First-principles data

formula & symmetry & system & theory & remark & result & expt. \\
\hline
monoclinic PbBe2P2O8 & P21/c & - & r2SCAN+rVV10 & without LO-TO splitting & top optical phonon 1191 cm⁻¹ & - \\
rhombohedral ScBr3 & R-3 & - & r2SCAN+rVV10 & - & density 3.95 g/cm³; energy above competing phases -342 meV/atom; cohesive energy 4.12 eV/atom & density 3.914 g/cm³, cohesive energy 3.68 eV per atom (heats of formation) \\
Heusler SnPd2Lu & - & - & r2SCAN meta-GGA & - & density 11.32 g/cm³; energy above competing phases -40 meV/atom; states at Fermi level 0.40 per eV per atom & - \\
cubic SnZr & Fm-3m & - & r2SCAN+rVV10 & - & energy of formation -0.45 eV per atom & - \\
tetragonal Ni2ScSi2 & I4/mmm & - & DFT (PBE) & - & lowest plasma frequency of any direction 4.29 eV; highest plasma frequency of any direction 5.97 eV; root-mean-square Fermi velocity 4.26 10⁵ m/s; resistivity times mean free path 9.3 10⁻¹⁶ Ω m²; resistivity times mean free path, along the best axis 6.7 10⁻¹⁶ Ω m²; resistivity times mean free path, along the worst axis 11.5 10⁻¹⁶ Ω m² & - \\
rhombohedral SnBa3S4 & R3m & - & DD-RSH-CAM with spin-orbit coupling & - & calculated excess of the least direct gap over the band gap by DD-RSH-CAM 0.02 eV & - \\
KCoTiO4 & P21/m & - & HSE06 hybrid DFT & - & calculated least direct gap 3.82 eV & - \\
trigonal SnTl3Ba2 & P3m1 & - & r2SCAN meta-GGA & - & resistivity at 300 K 139.1 μΩ cm & - \\
Tl4As2O7 & P-3m1 & - & G0W0@r2SCAN (with r2SCAN's spin-orbit coupling added) & - & calculated least direct gap by G0W0 with spin-orbit coupling 4.34 eV; calculated excess of the least direct gap over the band gap by G0W0 with spin-orbit coupling 0.20 eV & - \\
tetragonal InTi2H2 & I4/mmm & - & r2SCAN meta-GGA & - & plasma energy in r2SCAN 3.78 eV; resistivity at 300 K of a square wire 8 nm wide in r2SCAN 29.4 μΩ cm; phonon-limited resistivity at 77 K by Ziman's formula in r2SCAN 3.09 μΩ cm; rise of the phonon-limited resistivity with temperature at 300 K in r2SCAN 0.384 % per K; Drude lifetime of the electrons at 300 K 13.2 fs; ratio of the highest to the lowest resistivity by direction in r2SCAN 4.99 & - \\
triclinic TeF5 & P1 & - & r2SCAN+D4 & - & energy of formation -2.18 eV per atom & - \\
LN-type TiZnO3 & - & - & r2SCANh & - & net moment 0.00 μB per atom & - \\
rhombohedral SnGeO3 & R-3 & - & r2SCAN+rVV10 & - & hole mass in the heaviest direction 0.65 mₑ; density-of-states mass of the holes 0.53 mₑ; holes' distance to the next band at their edge 2.43 eV; holes' least distance to the next band, among the states near their edge 2.26 eV & - \\
triclinic InLiI & P-1 & wavelength: 633, thickness: 10 & r2SCAN+rVV10, from the optical spectrum & - & plasma energy of the free electrons 4.80 eV & - \\
hexagonal Rh6PaAs4 & P-6m2 & - & PBE with spin-orbit coupling & - & mean spin splitting at the Fermi level in PBE 30 meV & - \\
wurtzite MnO & P63mc & - & r2SCAN meta-GGA & - & density-of-states mass of the electrons 0.38 mₑ; electron mass in the lightest direction 0.39 mₑ; electron mass in the heaviest direction 0.39 mₑ; electrons' distance to the next band at their edge 2.41 eV; density-of-states mass of the holes 14.98 mₑ; hole mass in the lightest direction 2.41 mₑ & - \\
tetragonal Hf2TeSe & P4mm & - & r2SCAN+rVV10 & - & net moment 0.00 μB per atom & - \\
orthorhombic TaLaO4 & Cmc21 & - & r2SCAN+rVV10 & - & lowest optical vibration 55 cm⁻¹; highest vibration at Γ, with the longitudinal shift 852 cm⁻¹; total width of the hyperbolic ranges 629 cm⁻¹; lowest polar vibration 79 cm⁻¹ & - \\
orthorhombic TlLiSb2 & Pmmm & - & r2SCAN+rVV10 & - & share of sunlight that a flat surface absorbs 41 %; plasmonic quality −ε1/ε2 at 300 nm 0.33 & - \\
orthorhombic AuHgRbSe2 & Pccm & - & r2SCAN+rVV10 & - & net moment 0.00 μB per atom & - \\
tetragonal UO2Br2 & I4/mmm & temperature: 600, doping: 20 & r2SCAN meta-GGA & - & conductivity mass with 10²⁰ electrons per cm³ at 600 K 7.55 mₑ; complexity factor with 10²⁰ electrons per cm³ at 600 K 0.3; peak power factor with electrons at 600 K for 10 fs along the best axis 12.8 μW/(cm K²); conductivity mass with 10²⁰ holes per cm³ at 600 K 1.41 mₑ; complexity factor with 10²⁰ holes per cm³ at 600 K 0.8; peak power factor with holes at 600 K for 10 fs along the best axis 15.4 μW/(cm K²) & - \\
orthorhombic ScSeBr & Pmmn & - & r2SCAN+rVV10 & - & energy of formation -1.96 eV per atom & - \\
RbLiTiO3 & Cmcm & - & DFT (PBEsol) & - & net moment 0.00 μB per atom & - \\
tetragonal PbSiO4 & I41/amd & - & DD-r2SCANH with spin-orbit coupling & - & excess of the least direct gap over the band gap by DD-r2SCANH 0.00 eV & - \\